DFT results

- UMn [Fd-3m]: DFT-r2SCAN magnetization M 0.49 μB per atom
- Ca2In2SeS4 [P-3m1]: r²SCAN+rVV10 magnetization M 0.00 μB per atom
- Tl₂GeTe₅ [P4/mbm]: r²SCAN+rVV10 magnetization M 0.00 μB per atom
- PdCa₄O₆ [R-3c]: r²SCAN+rVV10 magnetization M 0.00 μB per atom